First-principles data

the Ti_Al substitutional defect at the coincidence interface between RuAl(110) and O-terminated SiO2(0001) (α-quartz) (1 solute per 1.26 nm², 10:6 surface unit cell match, twist angle 0°, SiO2 strain 1.1% and -1%) was studied in r2SCAN meta-GGA (remark: not checked against measurements; an idealized interface, with no sites tried inside the SiO2; the partner has distorted; may not be fully relaxed; the host has moments that may be an artifact; the interface was relaxed in a higher electronic state; the conductor would break within itself first; the fracture surfaces are metastable; the bare oxygen-rich face may have a lower form), where its energy to move a solute from a substitutional site in bulk RuAl to the RuAl fracture surface (negative if bound) equals 0.28 eV.